| Compound | Space group | System | Theory | Shortest Be–Se bond length, q = +1 [angstrom] | Be off-site displacement, q = +1 [angstrom] | Shortest Be–Se bond length, q = -1 [angstrom] | Be off-site displacement, q = -1 [angstrom] |
|---|---|---|---|---|---|---|---|
| orthorhombic Sb2Se3 | Pnma | substitutional Be on the Sb site (Be(Sb)), 4c Wyckoff site, 6 Se neighbors, mean distance 2.95 Å | DD-RSH-CAM | 2.21 | 0.82 | 2.14 | 1.21 |